r2SCAN predicts that a Zn atom (bonded to 4 O; to 5 O without the defect; 3.91 Å from the defect) at two interstitial H from a split H2 (charge 0; as one H on metal and a hydroxyl; the metals nearest to either H are Zn at 1.7 Å, Zn at 1.8 Å, Ga at 2.3 Å, Zn at 2.5 Å and In at 2.7 Å) in a-InGaZnO (In:Ga:Zn = 1:3:6) (remark: not checked against measurements; a learned potential made the glass; with the core hole its sign may differ) has an initial-state ΔBE(Zn 1s) vs. the Zn mean in the defect-free film of 0.07 eV and a Zn 1s BE shift (initial state only, same atom, defective minus pristine) of 0.17 eV.
r2SCAN predicts that a Zn atom (bonded to 3 O and 1 H; to 5 O without the defect; 1.74 Å from the defect) at an O vacancy with one H 3.5 Å away (charge -1; as H on metal; the missing O was bonded to 1 In and 3 Zn; the metals nearest to the vacant site are Zn at 1.5 Å, Zn at 2.0 Å, Zn at 2.1 Å, In at 2.1 Å and In at 3.5 Å) in amorphous In-Zn oxide (In:Zn = 1:3) (remark: not checked against measurements; a learned potential made the glass; it may ionize in a larger cell; metals trap two of the electrons, and in HSE06 such forms are almost never as stable as charge +1; without the cell's charged background, about 0.2 eV higher per unit of positive charge; with the core hole its sign may differ) has an initial-state ΔBE(Zn 1s) vs. the Zn mean in the defect-free film of 0.67 eV and a Zn 1s BE shift (initial state only, same atom, defective minus pristine) of 0.47 eV.
r2SCAN gives a Zn atom (bonded to 4 O; 3.89 Å from the defect) at an O vacancy with one H 2.2 Å away (charge -1; as H on metal; the missing O was bonded to 4 Zn; the metals nearest to the vacant site are Zn at 1.6 Å, Zn at 1.6 Å, Zn at 1.9 Å, Zn at 2.3 Å and Zn at 3.4 Å) in amorphous oxide of In and Zn in the atomic ratio 1:5 (remark: not checked against measurements; a learned potential made the glass; it may ionize in a larger cell; metals trap two of the electrons, and in HSE06 such forms are almost never as stable as charge +1; without the cell's charged background, about 0.2 eV higher per unit of positive charge; with the core hole its sign may differ) an initial-state ΔBE(Zn 1s) vs. the Zn mean in the defect-free film of -0.07 eV and a Zn 1s BE shift (initial state only, same atom, defective minus pristine) of 0.02 eV.
r2SCAN predicts that a Zn atom (bonded to 4 O; 2.83 Å from the defect) at interstitial H (charge -1; as a hydroxyl; nearest metals Zn at 2.3 Å, Zn at 2.4 Å, Ga at 2.6 Å, Zn at 2.8 Å and Ga at 3.1 Å) in a-InGaZnO (In:Ga:Zn = 1:2:1) (remark: not checked against measurements; a learned potential made the glass; metals trap two of the electrons, and in HSE06 such forms are almost never as stable as charge +1; without the cell's charged background, about 0.2 eV higher per unit of positive charge; with the core hole its sign may differ) has an initial-state ΔBE(Zn 1s) vs. the Zn mean in the defect-free film of -0.12 eV and a Zn 1s BE shift (initial state only, same atom, defective minus pristine) of -0.18 eV.
r2SCAN gives a Zn atom (bonded to 5 O; 2.83 Å from the defect) at interstitial H (charge -1; as a hydroxyl; nearest metals In at 2.5 Å, In at 2.5 Å, Zn at 2.5 Å, In at 2.6 Å and In at 2.7 Å) in a-InGaZnO (In:Ga:Zn = 5:1:3) (remark: not checked against measurements; a learned potential made the glass; it may ionize in a larger cell; metals trap two of the electrons, and in HSE06 such forms are almost never as stable as charge +1; includes a lasting rearrangement of the glass; without the cell's charged background, about 0.2 eV higher per unit of positive charge; with the core hole its sign may differ) an initial-state ΔBE(Zn 1s) vs. the Zn mean in the defect-free film of -0.27 eV and a Zn 1s BE shift (initial state only, same atom, defective minus pristine) of -0.28 eV.
r2SCAN predicts that a Zn atom (bonded to 4 O; 2.76 Å from the defect) at interstitial H (charge +1; as a hydroxyl; nearest metals Zn at 2.4 Å, In at 2.6 Å, Zn at 2.8 Å, In at 2.9 Å and In at 2.9 Å) in amorphous oxide of In and Zn in the atomic ratio 2:1 (remark: not checked against measurements; a learned potential made the glass; without the cell's charged background, about 0.2 eV higher per unit of positive charge; with the core hole its sign may differ) has an initial-state ΔBE(Zn 1s) vs. the Zn mean in the defect-free film of -0.27 eV and a Zn 1s BE shift (initial state only, same atom, defective minus pristine) of 0.20 eV.
r2SCAN gives a Zn atom (bonded to 4 O; 3.65 Å from the defect) (the higher in shift of 2 such) at an O vacancy (charge 0; the missing O was bonded to 1 In and 2 Zn; nearest metals Zn at 1.4 Å, Zn at 1.7 Å, In at 1.9 Å, Zn at 3.4 Å and Zn at 3.5 Å) in amorphous oxide of In and Zn in the atomic ratio 1:1 (remark: not checked against measurements; a learned potential made the glass; with the core hole its sign may differ) an initial-state ΔBE(Zn 1s) vs. the Zn mean in the defect-free film of 0.26 eV and a Zn 1s BE shift (initial state only, same atom, defective minus pristine) of -0.08 eV.
r2SCAN gives a Zn atom (bonded to 4 O; 2.70 Å from the defect) at interstitial H (charge -1; as a hydroxyl; nearest metals Ga at 2.5 Å, Zn at 2.6 Å, Zn at 2.7 Å, Ga at 2.7 Å and Ga at 3.6 Å) in amorphous oxide of Ga and Zn in the atomic ratio 1:1 (remark: not checked against measurements; a learned potential made the glass; metals trap two of the electrons; includes a lasting rearrangement of the glass; without the cell's charged background, about 0.2 eV higher per unit of positive charge; with the core hole its sign may differ) an initial-state ΔBE(Zn 1s) vs. the Zn mean in the defect-free film of -0.05 eV and a Zn 1s BE shift (initial state only, same atom, defective minus pristine) of -0.17 eV.
r2SCAN gives a Zn atom (bonded to 4 O; 2.56 Å from the defect) at interstitial H (charge +1; as a hydroxyl; nearest metals In at 2.4 Å, Zn at 2.6 Å, In at 2.6 Å, In at 2.9 Å and Ga at 3.0 Å) in a-InGaZnO (In:Ga:Zn = 3:1:1) (remark: not checked against measurements; a learned potential made the glass; without the cell's charged background, about 0.2 eV higher per unit of positive charge; with the core hole its sign may differ) an initial-state ΔBE(Zn 1s) vs. the Zn mean in the defect-free film of 0.13 eV and a Zn 1s BE shift (initial state only, same atom, defective minus pristine) of 0.06 eV.
r2SCAN gives a Zn atom (neighbours O at 1.99, 2.01 and 2.07 Å; H at 1.66 Å; nearest metal Zn at 2.88 Å; 1.66 Å from the defect) at interstitial H (charge -1; as H on metal; nearest metals Zn at 1.7 Å, Zn at 1.7 Å, Zn at 2.6 Å, Zn at 2.7 Å and Zn at 3.0 Å) in a-InGaZnO (In:Ga:Zn = 2:1:3) (remark: not checked against measurements; a learned potential made the glass; usually not the lowest form at this charge; includes a lasting rearrangement of the glass; without the cell's charged background, about 0.2 eV higher per unit of positive charge; with the core hole its sign may differ) an initial-state ΔBE(Zn 1s) vs. the Zn mean in the defect-free film of 0.51 eV and a Zn 1s BE shift (initial state only, same atom, defective minus pristine) of 0.65 eV.
r2SCAN predicts that a Zn atom (bonded to 4 O; 3.61 Å from the defect) (the higher in shift of 2 such) at an O vacancy holding one H (charge -1; as H on metal; the missing O was bonded to 4 Zn; nearest metals Zn at 1.9 Å, Zn at 2.0 Å, Zn at 2.1 Å, Zn at 2.2 Å and Zn at 3.4 Å) in amorphous Ga-Zn oxide (Ga:Zn = 1:5) (remark: not checked against measurements; a learned potential made the glass; it may ionize in a larger cell; metals trap two of the electrons, and in HSE06 such forms are almost never as stable as charge +1; without the cell's charged background, about 0.2 eV higher per unit of positive charge; with the core hole its sign may differ) has an initial-state ΔBE(Zn 1s) vs. the Zn mean in the defect-free film of -0.01 eV and a Zn 1s BE shift (initial state only, same atom, defective minus pristine) of -0.07 eV.
r2SCAN predicts that a Zn atom (bonded to 4 O; 3.43 Å from the defect) at an O vacancy holding one H (charge -1; as H on metal; the missing O was bonded to 3 Ga; nearest metals Ga at 1.7 Å, Ga at 1.8 Å, Ga at 2.2 Å, Zn at 2.9 Å and Ga at 3.1 Å) in amorphous oxide of Ga and Zn in the atomic ratio 2:1 (remark: not checked against measurements; a learned potential made the glass; metals trap two of the electrons; without the cell's charged background, about 0.2 eV higher per unit of positive charge; with the core hole its sign may differ) has an initial-state ΔBE(Zn 1s) vs. the Zn mean in the defect-free film of -0.11 eV and a Zn 1s BE shift (initial state only, same atom, defective minus pristine) of 0.01 eV.
r2SCAN gives a Zn atom (bonded to 5 O; 2.42 Å from the defect) at an O vacancy holding two H (charge +2; as one H on metal and a hydroxyl; the missing O was bonded to 2 In and 1 Zn; nearest metals Zn at 1.9 Å, In at 2.0 Å, In at 2.0 Å, In at 3.2 Å and Zn at 3.9 Å) in amorphous In-Zn oxide (In:Zn = 1:2) (remark: not checked against measurements; a learned potential made the glass; without the cell's charged background, about 0.2 eV higher per unit of positive charge; with the core hole its sign may differ) an initial-state ΔBE(Zn 1s) vs. the Zn mean in the defect-free film of -0.30 eV and a Zn 1s BE shift (initial state only, same atom, defective minus pristine) of -0.19 eV.
r2SCAN predicts that a Zn atom (bonded to 4 O; 3.53 Å from the defect) at an O vacancy holding one H (charge -1; as H on metal; the missing O was bonded to 1 In, 1 Ga and 1 Zn; nearest metals Ga at 1.5 Å, Zn at 1.9 Å, In at 2.0 Å, Zn at 3.4 Å and Zn at 3.7 Å) in amorphous In-Ga-Zn oxide (In:Ga:Zn = 2:1:2) (remark: not checked against measurements; a learned potential made the glass; it may ionize in a larger cell; metals trap two of the electrons, and in HSE06 such forms are almost never as stable as charge +1; without the cell's charged background, about 0.2 eV higher per unit of positive charge; with the core hole its sign may differ) has an initial-state ΔBE(Zn 1s) vs. the Zn mean in the defect-free film of -0.25 eV and a Zn 1s BE shift (initial state only, same atom, defective minus pristine) of 0.21 eV.
r2SCAN predicts that a Zn atom (bonded to 3 O; to 4 O without the defect; 2.74 Å from the defect) at an O vacancy holding one H (charge +1; as H on metal; the missing O was bonded to 3 In and 1 Zn; nearest metals In at 2.2 Å, In at 2.3 Å, Zn at 2.7 Å, In at 2.7 Å and Zn at 3.6 Å) in a-InGaZnO (In:Ga:Zn = 10:1:1) (remark: not checked against measurements; a learned potential made the glass; without the cell's charged background, about 0.2 eV higher per unit of positive charge; with the core hole its sign may differ) has an initial-state ΔBE(Zn 1s) vs. the Zn mean in the defect-free film of 0.70 eV and a Zn 1s BE shift (initial state only, same atom, defective minus pristine) of 0.76 eV.
r2SCAN gives a Zn atom (neighbours O at 1.97, 2.00 and 2.08 Å; H at 1.66 Å; nearest metal Zn at 3.00 Å; 1.66 Å from the defect) at an O vacancy holding one H (charge -1; as H on metal; the missing O was bonded to 1 In, 1 Ga and 2 Zn; nearest metals Ga at 1.5 Å, Zn at 1.9 Å, In at 2.0 Å, Zn at 2.7 Å and Zn at 2.8 Å) in a-InGaZnO (In:Ga:Zn = 5:1:6) (remark: not checked against measurements; a learned potential made the glass; it may ionize in a larger cell; metals trap two of the electrons, and in HSE06 such forms are almost never as stable as charge +1; without the cell's charged background, about 0.2 eV higher per unit of positive charge; with the core hole its sign may differ) an initial-state ΔBE(Zn 1s) vs. the Zn mean in the defect-free film of 0.34 eV and a Zn 1s BE shift (initial state only, same atom, defective minus pristine) of 0.30 eV.
r2SCAN predicts that a Zn atom (bonded to 4 O; 3.74 Å from the defect) at an O vacancy holding one H (charge -1; as H on metal; the missing O was bonded to 1 In, 1 Ga and 2 Zn; nearest metals Ga at 1.9 Å, Zn at 2.1 Å, In at 2.4 Å, Zn at 2.6 Å and In at 3.3 Å) in a-InGaZnO (In:Ga:Zn = 1:1:4) (remark: not checked against measurements; a learned potential made the glass; it may ionize in a larger cell; metals trap two of the electrons, and in HSE06 such forms are almost never as stable as charge +1; without the cell's charged background, about 0.2 eV higher per unit of positive charge; with the core hole its sign may differ) has an initial-state ΔBE(Zn 1s) vs. the Zn mean in the defect-free film of 0.20 eV and a Zn 1s BE shift (initial state only, same atom, defective minus pristine) of -0.02 eV.